With LAK with a full core hole on r2SCAN geometries, we obtain for an O atom (neighbours Zn at 1.98 Å (which has 4 O), In at 2.11 Å (5 O), Zn at 2.14 Å (4 O), In at 2.19 Å (5 O)) in amorphous oxide of In and Zn in the atomic ratio 2:1 (defect-free, quenched sample 8, 1 eV broadening, energy scale calibrated to ZnO's measured peak) (remark: such values missed their lab check; a learned potential made the glass) an O K-edge onset energy (σ = 0.25 Mb) of 531.54 eV, an intensity-weighted mean energy of the O K-edge absorption (528–548 eV) of 538.00 eV, a photon energy of the 1st of 4 absorption maxima at the oxygen K edge of 533.3 eV, an energy of the 2nd of 4 peaks in the O K-edge XANES of 536.7 eV, an O K-edge XANES peak position (peak 3 of 4) of 540.1 eV and an E$_{peak}$ (O K-edge XAS, peak 4 of 4) of 545.9 eV.
With DD-PBE0 on HSE06 geometries, we obtain for a gold atom occupying a silicon lattice site in β-silicon carbide (3C polytype, charge +1, spin 1, about C1 symmetry, nucleus: C with 4 Si at 1.88 to 1.89 Å, 6.38 Å from the atom with the most spin) (remark: the ground state is unsure) a ¹³C isotropic hyperfine parameter a$_{iso}$ of 5.99 MHz, a ¹³C anisotropic hyperfine parameter b (A∥ = a + 2b) of 1.69 MHz and a site spin magnetisation (Voronoi-cell integration) of 0.030 electrons.